First-principles data

* single Ta atom on Te-deficient freestanding monolayer 1H-MoTe₂, one Te atom removed from the top surface, where it lands from below: r²SCAN+rVV10 (remark: this method missed its lab check) height relative to the layer mid-plane (negative below) -1.22 angstrom
* an adatom of Cu on free-standing monolayer 1T-HfS2: HSE06 (remark: a shallow level, mostly set by the cell's size; depends on the cell's size; such values missed their lab check) (+/0) thermodynamic transition level above the valence band edge 1.89 eV, (+/0) thermodynamic transition level below the conduction band edge 0.29 eV, Fermi-level position of the +1/0 charge-state transition, with the vacuum level as zero -5.17 eV
* zircon-type HfSiO₄, Ti substitutional on Si: DD-RSH-CAM (remark: this method missed its lab check on levels) 300 K emission peak width (FWHM) for capture of a VBM hole by the -1 charge state 0.87 eV
* missing C atom near the interface of SiO₂ on the polar faces of 4H-SiC, 0.6 Å into the 4H-SiC from interface 2, the C face, (000-1), of 4H-SiC against SiO2, at a site bonded to 4 Si: HSE06 (remark: one site in one model) total spin magnetization in charge state -2 0.00 Bohr magnetons, d(Si–Si), shortest across the vacancy in the -2 charge state 2.35 angstrom
* a-Si₂N₂O with NH₂, OH and NH surface densities of 1.7, 3.4 and 3.4 nm⁻², reaction Mo(CO)6 → Mo(CO)5* + CO, 1.18 nm² cell: r²SCAN+rVV10 (remark: one patch of a glass that a learned potential made; the slab has a lower form) dTS(Mo–O) of the bond formed in the reaction 2.73 angstrom, Mo–C separation at the saddle point for the bond that breaks 2.71 angstrom, lower bound on the magnitude of the imaginary vibrational frequency at the transition state 127 cm^-1, zero-point energy correction to the transition-state energy relative to the separated reactants -0.02 eV
* adsorbate-free Rh(111), N atom (bonded to 2 N, and to Rh of the surface) of intact adsorbed benzotriazole, coverage 1.01 per nm²: PBEsol ΔSCF on r²SCAN+rVV10 geometries (remark: not checked against measurements) core-level N 1s binding-energy shift (relative to N bonded to 2 N in gaseous benzotriazole, after adding the adsorbate-free surface's work function) -1.58 eV
* 4H-SiC (P6₃mc, hexagonal), Ge substitutional on C, 4H polytype, hexagonal (h) C site, charge +1, 1 unpaired electron: HSE06 (remark: rough, as its electronic state depends on the k-points) nearest-neighbor Ge–Si distance 2.18 angstrom, distance between Ge and its 2nd closest neighboring Si atom 2.19 angstrom, 3rd to 4th shortest Ge–Si interatomic distance 2.20 angstrom
* the gas-phase dissociative ionization e⁻ + InMe(Me-amd) → InMe⁺ + Me-amd + 2 e⁻, Me-amd: N,N'-dimethylacetamidinato: PBE0-D3(BJ)//ωB97X-D3(BJ) (remark: not checked against measurements) thermochemical reaction threshold ΔE(0 K) 9.20 eV
* an adlayer of CO on Mo(110), 1.12 nm² cell: rev-vdW-DF2 Φ at 0.9 adsorbates per nm² 4.94 eV, q_Bader per adsorbate (average, 0.9 nm⁻²) -1.09 e, Φ at 3.6 adsorbates per nm² 5.30 eV, q_Bader per adsorbate (average, 3.6 nm⁻²) -1.09 e, Φ at 5.3 adsorbates per nm² 5.74 eV, q_Bader per adsorbate (average, 5.3 nm⁻²) -0.83 e
* cubic N1 Ti1 (Fm3̄m, cubic), in biaxial tension in (111), equal strains in the plane, free along its normal: RPBE (remark: not checked against measurements; in r2SCAN an instability sets in before the peak) first-peak true stress of the perfect crystal in biaxial tension 49.9 GPa, biaxial ε_eng at σ_peak 18 %
* ClF3 adsorbed on bare cubic TaN(100), distorted, coverage 0.65 per nm², reacted: split into Cl (on Ta) and 3 × F (on Ta), 3 Cl-F bonds opened: r²SCAN+rVV10 (remark: the thin slab distorts; the surface is metastable, as it has a lower form) Σq_Bader over the original adsorbate atoms -2.72 e, adsorption-induced work function change 1.19 eV
* HF-covered MgO(100) (11.4 HF/nm², initially bare), 1.41 nm² cell: r²SCAN+rVV10 (remark: a rebuilt layer, which a real surface needn't reach; from a provisional projection) average ICOHP per intact O–Mg backbond prior to modification, for raised surface O coordinated to 1 added H -1.41 eV, average ICOHP(O–Mg) after modification over the back bonds that remain intact for a lifted surface O bound to 1 added H -1.36 eV
* polar orthorhombic (Pca21) HfO2 with Co on 6.25% of the cation sites and compensating vacancies on 3.12% of the O sites, stress-free, one quasi-random Hf30Co2O62 cell, uniform polarization reversal through the tetragonal structure: LDA (remark: not checked against measurements) energy barrier for polarization reversal 48.6 meV per formula unit, energy of the switched state relative to the initial state, with the dopant sites unchanged 16.9 meV per formula unit, spontaneous polarisation along c, taken as half the switched charge 49.0 μC/cm2
* InGaZnO₄ in a low-density amorphous state at 5.53 g/cm³, O atom (bonded to 2 In and 1 Ga; to 3 In and 1 Zn without the defect; 2.13 Å from the defect) at an O vacancy (charge +2; the missing O was bonded to 3 In and 1 Ga; nearest metals In at 1.7 Å, Ga at 2.5 Å, In at 2.5 Å, In at 2.6 Å and Zn at 3.0 Å): LAK on r²SCAN geometries (remark: such values missed their lab check; a learned potential made the glass; includes a lasting rearrangement of the glass) ¹⁷O quadrupolar coupling constant C_Q 2.12 MHz
* hydroxylated wz-ZnO(0001) (5.6 μ-OH nm⁻²), surface Zn atom (bonded to 3 O, and to N of the adsorbate; 0.7 Å below the adsorbate-free surface's top heavy atom) beside the adsorbed product of the step O-H* + Hf(NMe2)4 → O-Hf(NMe2)3* + HNMe2, coverage 0.92 per nm²: r²SCAN ΔSCF on r²SCAN+rVV10 geometries (remark: its lab check passed, but had no case like this; the slab has an unscreened polarization field; the slab's own field lowers the top's lines by roughly 0.2 eV against the substrate's; the product may have lower forms) Zn 2p3/2 core-level shift with respect to the substrate line 0.03 eV, ΔBE_initial(Zn 2p3/2) vs. substrate peak -0.29 eV
* dissociation of CFCl₂Br into CFClBr and Cl in the gas phase: r²SCAN-D4//ωB97X-D3(BJ) (remark: not checked against measurements) bond strength (BDE, 0 K) 3.03 eV